We ran transition-state theory on HSE06-D3(BJ)//r2SCAN+rVV10 on HfCl4 adsorbed on a full inhibitor layer of acetylacetone (enol) (bound by Hacac + OH* → C5H7O2* + H2O; 2.8 per nm²) on Cu<sub>2</sub>O(100) model of the Cu native oxide, with 5.6 bridging OH sites per nm² (surface cell area 1.43 nm²) (remark: not checked against measurements; with estimated vibrations) and found that its log10[k<sub>des</sub>,mol (s⁻¹)] at 150 °C is 12.6.

When dichlorobis(cyclopentadienyl)hafnium adsorbed on a full inhibitor layer of aniline (bound by aniline → C6H6N* + ½ H2; 5.4 per nm²) on bare Cu(111) surface (surface cell area 1.48 nm²) is calculated with transition-state theory on optB88-vdW//r2SCAN+rVV10 (remark: not checked against measurements; with estimated vibrations), the log10[k<sub>des</sub>,mol (s⁻¹)] at 150 °C is 11.7 and the log10[k<sub>des</sub>,mol (s⁻¹)] at 250 °C is 12.8.

We ran transition-state theory on optB88-vdW//r2SCAN+rVV10 on tricarbonyl(trimethylenemethane)ruthenium adsorbed on a full inhibitor layer of aniline (bound by aniline + OH* → C6H6N* + H2O; 4.5 per nm²) on amorphous Al<sub>2</sub>O<sub>3</sub> film surface with an areal OH density of 7.2/nm² (surface cell area 1.11 nm²) (remark: not checked against measurements; one patch of a glass that a learned potential made; the slab has a lower form; with estimated vibrations) and found that its log10[k<sub>des</sub>,mol (s⁻¹)] at 150 °C is 11.5 and its log10[k<sub>des</sub>,mol (s⁻¹)] at 250 °C is 12.7.

When tetrakis(dimethylamido)hafnium adsorbed on a full inhibitor layer of HCOOH (bound by HCOOH + OH* → CHO2* + H2O; 4.1 per nm²) on amorphous SiO<sub>2</sub> film surface with an areal OH density of 4.1/nm² (surface cell area 1.45 nm²) is calculated with transition-state theory on ωB97M-V//r2SCAN+rVV10 (remark: not checked against measurements; one patch of a glass that a learned potential made; the slab has a lower form; with estimated vibrations), the log10[k<sub>des</sub>,mol (s⁻¹)] at 150 °C is 11.7.

When (cyclopentadienyl)tris(dimethylamido)hafnium adsorbed on a full inhibitor layer of acetylacetone (enol) (bound by Hacac + OH* → C5H7O2* + H2O; 3.3 per nm²), less one molecule per cell, on amorphous HfO<sub>2</sub> film surface with an areal OH density of 6.7/nm² (surface cell area 1.19 nm²) is calculated with transition-state theory on ωB97M-V//r2SCAN+rVV10 (remark: not checked against measurements; one patch of a glass that a learned potential made; with estimated vibrations), the log10[k<sub>des</sub>,mol (s⁻¹)] at 150 °C is 10.5 and the log10[k<sub>des</sub>,mol (s⁻¹)] at 250 °C is 12.2.

We ran transition-state theory on optB88-vdW//r2SCAN+rVV10 on Mo(CO)6 adsorbed on a full inhibitor layer of bis(dimethylamino)dimethylsilane (bound by SiMe2(NMe2)2 → SiC4H12N* + C2H6N*; 1.3 per nm²) on bare W(110) surface (surface cell area 1.48 nm²) (remark: not checked against measurements; it binds more strongly between the inhibitors; with estimated vibrations) and found that its log10[k<sub>des</sub>,mol (s⁻¹)] at 150 °C is 11.2, its log10[k<sub>des</sub>,mol (s⁻¹)] at 250 °C is 12.2 and its log10[k<sub>des</sub>,mol (s⁻¹)] at 350 °C is 12.9.

When bis(cyclopentadienyl)dimethylhafnium adsorbed on Si(100)-(2×1) with H-Si-Si-H surface dimers (one H per dimer atom) (surface cell area 1.18 nm²) is calculated with transition-state theory on rev-vdW-DF2//r2SCAN+rVV10 (remark: not checked against measurements), the log10[k<sub>des</sub>,mol (s⁻¹)] at 150 °C is 12.6.

When H2 adsorbed on amorphous Si3N4 with 4.3 NH2 and 4.3 NH per nm², carrying the product of Ru(tmm)(CO)3 → Ru(tmm)(CO)2* + CO (surface cell area 1.16 nm²) is calculated with transition-state theory on rev-vdW-DF2//r2SCAN+rVV10 (remark: not checked against measurements; one patch of a glass that a learned potential made; the slab has a lower form), the log10[k<sub>des</sub>,mol (s⁻¹)] at 350 °C is 13.1 and the log10[k<sub>des</sub>,mol (s⁻¹)] at 450 °C is 13.1.

When HfCl4 adsorbed on a full inhibitor layer of ethanol (bound by EtOH + OH* → C2H5O* + H2O; 4.7 per nm²) on amorphous Ta<sub>2</sub>O<sub>5</sub> film surface with an areal OH density of 4.7/nm² (surface cell area 1.27 nm²) is calculated with transition-state theory on optB88-vdW//r2SCAN+rVV10 (remark: not checked against measurements; one patch of a glass that a learned potential made; the slab has a lower form; with estimated vibrations), the log10[k<sub>des</sub>,mol (s⁻¹)] at 150 °C is 10.9, the log10[k<sub>des</sub>,mol (s⁻¹)] at 250 °C is 12.0 and the log10[k<sub>des</sub>,mol (s⁻¹)] at 350 °C is 12.7.

We ran transition-state theory on optB88-vdW//r2SCAN+rVV10 on HfCl4 adsorbed on a full inhibitor layer of butanal (bound by butanal → C4H7O* + ½ H2; 5.6 per nm²), less one molecule per cell, on clean TiN(100) surface (surface cell area 1.78 nm²) (remark: not checked against measurements; it binds more strongly between the inhibitors; with estimated vibrations) and found that its log10[k<sub>des</sub>,mol (s⁻¹)] at 150 °C is 11.9 and its log10[k<sub>des</sub>,mol (s⁻¹)] at 250 °C is 12.8.

When tricarbonyl(1,3-cyclohexadiene)ruthenium adsorbed on a full inhibitor layer of bis(dimethylamino)dimethylsilane (bound by SiMe2(NMe2)2 → SiC6H17N2* + ½ H2; 1.9 per nm²) on bare Ru(0001) surface (surface cell area 1.57 nm²) is calculated with transition-state theory on r2SCAN+rVV10 (remark: not checked against measurements; it binds more strongly between the inhibitors; with estimated vibrations), the log10[k<sub>des</sub>,mol (s⁻¹)] at 150 °C is 12.3.

We ran transition-state theory on optB88-vdW//r2SCAN+rVV10 on bis(tert-butylimido)bis(dimethylamido)molybdenum adsorbed on a full inhibitor layer of butylphosphonic acid (bound by BuPO3H2 → PC4H10O3* + ½ H2; 5.9 per nm²) on bare Mo(110) surface (surface cell area 1.54 nm²) (remark: not checked against measurements; with estimated vibrations) and found that its log10[k<sub>des</sub>,mol (s⁻¹)] at 150 °C is 11.1 and its log10[k<sub>des</sub>,mol (s⁻¹)] at 250 °C is 12.8.

When MoO2Cl2 adsorbed on a full inhibitor layer of acetylacetone (enol) (bound by Hacac + OH* → C5H7O2* + H2O; 3.0 per nm²) on hydroxylated monoclinic ZrO2(-111), with 4.5 bridging OH per nm² (1.33 nm² cell) is calculated with transition-state theory on optB88-vdW//r2SCAN+rVV10 (remark: not checked against measurements; with estimated vibrations), the log10[k<sub>des</sub>,mol (s⁻¹)] at 250 °C is 11.7.

We ran transition-state theory on optB88-vdW//r2SCAN+rVV10 on tricarbonyl(trimethylenemethane)ruthenium adsorbed on a full inhibitor layer of butanethiol (bound by BuSH → C4H9S* + ½ H2; 5.4 per nm²), less one molecule per cell, on bare Pt(111) surface (surface cell area 1.67 nm²) (remark: not checked against measurements; with estimated vibrations) and found that its log10[k<sub>des</sub>,mol (s⁻¹)] at 150 °C is 9.3, its log10[k<sub>des</sub>,mol (s⁻¹)] at 250 °C is 10.9 and its log10[k<sub>des</sub>,mol (s⁻¹)] at 350 °C is 12.0.

When tricarbonyl(trimethylenemethane)ruthenium adsorbed on a full inhibitor layer of (dimethylamino)trimethylsilane (bound by SiMe3(NMe2) + H* → SiC3H9* + C2H7N; 2.5 per nm²) on amorphous Si2N2O with 1.7 NH2, 3.4 OH and 3.4 NH per nm² (1.18 nm² cell) is calculated with transition-state theory on optB88-vdW//r2SCAN+rVV10 (remark: not checked against measurements; one patch of a glass that a learned potential made; the slab has a lower form; with estimated vibrations), the log10[k<sub>des</sub>,mol (s⁻¹)] at 150 °C is 11.7 and the log10[k<sub>des</sub>,mol (s⁻¹)] at 250 °C is 12.8.